DFT results

Task: estimate the r2SCAN with HSE06 band edges result for O vacancy in Ge(SO3)2 [P21/c] (site 4e at 0.28 0.17 0.97).
Answer: unpaired-spin count for q = +2 0.00, unpaired-spin count for q = +1 1, unpaired-spin count for q = 0 0.00, unpaired-spin count for q = -1 1 and unpaired-spin count for q = -2 0.00

Task: estimate the r2SCAN with HSE06 band edges result for a Co-for-Ga substitution in GaAl3O6 [R-3].
Answer: unpaired-spin count for q = +3 3, unpaired-spin count for q = +2 2, unpaired-spin count for q = +1 1, unpaired-spin count for q = 0 0.00, unpaired-spin count for q = -1 3 and unpaired-spin count for q = -2 2